Simulation summary

GGA-PBEsol gives the band of the Si-O stretch of OH bonded to Si (2 modes per cell) at the reacting site after the step Hf-O-H* + SiH(NMe2)3 → Hf-O-SiH(NMe2)2* + HNMe2 (earlier: HfCl4 binds at O-H and loses Cl as HCl, then H2O replaces the grafted group's Cl with OH, releasing HCl (three times)) on α-cristobalite SiO2(101) with 4.9 single silanols per nm² (1.6 nm² cell) (remark: such values missed their lab check in r2SCAN+rVV10; the product may have lower forms) a mean harmonic wavenumber weighted by IR intensity of 953 1/cm.